Calculated properties

When Pb<sub>2</sub>Zn<sub>2</sub>S<sub>3</sub>Te (space group #156) is calculated with WC, the atomic volume is 27.9 Å3/atom.
We ran DFT (PBEsol) on aluminium niobate (space group #15) (remark: without LO-TO splitting) and found that its ω<sub>max</sub>(Γ) is 811 cm^-1.
When Cd<sub>3</sub>ZnS<sub>3</sub>Te (space group #156) (under biaxial strain of +3% in the (0001) plane) is calculated with BEEF-vdW, the computed band gap is 0.00 eV.
When Y<sub>5</sub>Zn (space group #123) is calculated with DFT-LDA, the N(E) within ~0.4 eV of E<sub>F</sub> is 1.252 states/eV per atom.